{"formula": "monoclinic W4NbTa", "sg": "C2/m", "xc": "N12", "remark": "doubtful: it includes the strain energy of another functional's geometry", "formation energy [eV/atom]": -0.09}
{"formula": "Au3Ag", "sg": "Pmm2", "xc": "LDA (VWN)", "mean Fermi velocity [10⁵ m/s]": 10.64}
{"formula": "monoclinic MoZrHf2Se8", "sg": "C2/m", "xc": "r2SCAN+rVV10", "remark": "doubtful: the cell isn't fully relaxed", "net magnetic moment [μB/atom]": 0.17}
{"formula": "rhombohedral CrTi2N", "sg": "R3m", "xc": "DFT (PBEsol)", "net magnetic moment [μB/atom]": 0.53}
{"formula": "hexagonal BaCsAs", "sg": "P-62m", "xc": "r2SCAN meta-GGA", "remark": "doubtful: the cell is unstable against strain in DFT", "elastic constant C11 [GPa]": 17.72, "elastic constant C12 [GPa]": 40.13, "elastic constant C13 [GPa]": 12.23, "elastic constant C33 [GPa]": 37.48, "elastic constant C44 [GPa]": 3.42}
{"formula": "tetragonal Al2CuTiIr2", "sg": "P4mm", "xc": "PET-OMat-S (machine-learned potential)", "volume [Å³/atom]": 14.4}
{"formula": "tetragonal AlNi12As3", "sg": "P4/mmm", "xc": "DFT (PBEsol)", "formation energy [eV/atom]": -0.28}
{"formula": "CuC2N3", "sg": "Cmcm", "case": "+3.6% shear strain between [001] and [100]", "xc": "r2SCAN meta-GGA", "mean electron effective mass [m_e]": 0.37}
{"formula": "monoclinic PtNiZr4Ge2Si2", "sg": "Cm", "xc": "DFT-LDA", "calculated band gap [eV]": 0.00}
{"formula": "rhombohedral Zn2SnPb2Te5", "sg": "R3m", "xc": "vdW-DF2", "remark": "doubtful: it includes the strain energy of another functional's geometry", "formation energy [eV/atom]": -0.15}
{"formula": "tetragonal PbZn2AuBa", "sg": "I4mm", "xc": "MACE-MPA-0 (machine-learned potential)", "bulk modulus [GPa]": 40}
{"formula": "hexagonal Ga2Cu2ZrHf", "sg": "P-6m2", "case": "P-6m2-ordered, unlike-pair fraction 25%", "xc": "DFT (PBEsol)", "remark": "doubtful: the cells may differ in a second way, such as a distortion that only some of them made, so their differences needn't come from the stated change", "energy relative to the P-6m2 order with 50% unlike pairs [meV/atom]": -11.55}
{"formula": "triclinic Pb4Sr2O4BrCl3", "sg": "P1", "case": "-3% (001) biaxial strain, out-of-plane dimension fixed", "xc": "r2SCAN+rVV10", "calculated band gap [eV]": 2.55}
{"formula": "monoclinic diantimony trioxide", "sg": "P2_1/m", "xc": "r2SCAN+D4", "calculated smallest direct gap [eV]": 3.320, "experiment": "Sb2O3 (orthorhombic, Pccn): optical gap 3.3 eV"}
{"formula": "tetragonal Al3MgSr", "sg": "I-4m2", "xc": "DFT (PBEsol)", "lowest optical phonon at the zone centre (negative if imaginary) [cm⁻¹]": 115.7}
{"formula": "CuTe5", "sg": "Cmmm", "xc": "HSE06 hybrid DFT", "remark": "doubtful: it includes the strain energy of another functional's geometry", "formation energy [eV/atom]": 0.05}